{"compound": "CaSiF6", "space_group": "R-3", "method": "r2SCAN+rVV10", "elastic shear modulus [GPa]": 22, "E-modulus [GPa]": 50}
{"compound": "LaAuO3", "space_group": "Pbcm, No. 57", "method": "PBEsol", "elastic shear modulus [GPa]": 50, "E-modulus [GPa]": 131}
{"compound": "La5HgTe4", "space_group": "I4/m, No. 87", "method": "r2SCAN+rVV10", "elastic shear modulus [GPa]": 28, "E-modulus [GPa]": 72}
{"compound": "NaGaGe2O6", "space_group": "C2/c, No. 15", "method": "r2SCAN+rVV10", "elastic shear modulus [GPa]": 54, "E-modulus [GPa]": 139}
{"compound": "LiAuS", "space_group": "Fddd, No. 70", "method": "r2SCAN+rVV10", "elastic shear modulus [GPa]": 13, "E-modulus [GPa]": 35}
{"compound": "Zn2TeS", "space_group": "P-4m2, No. 115", "method": "r2SCAN+rVV10", "elastic shear modulus [GPa]": 29, "E-modulus [GPa]": 75}
{"compound": "Rh7Bi4S4", "space_group": "C2/m, No. 12", "method": "r2SCAN", "elastic shear modulus [GPa]": 33, "E-modulus [GPa]": 90}
{"compound": "MgIn2Ge3Te2", "space_group": "C2", "method": "r2SCAN", "elastic shear modulus [GPa]": 21, "E-modulus [GPa]": 53}
{"compound": "VGe2", "space_group": "P6222", "method": "PBEsol", "elastic shear modulus [GPa]": 113, "E-modulus [GPa]": 271}
{"compound": "Ga11TiSe30", "space_group": "P1, No. 1", "method": "r2SCAN+rVV10", "elastic shear modulus [GPa]": 14, "E-modulus [GPa]": 35}
{"compound": "RbSmO2", "space_group": "R-3m, No. 166", "method": "r2SCAN", "elastic shear modulus [GPa]": 47, "E-modulus [GPa]": 118}
{"compound": "CaFeP", "space_group": "P4/nmm, No. 129", "method": "r2SCAN", "elastic shear modulus [GPa]": 55, "E-modulus [GPa]": 132}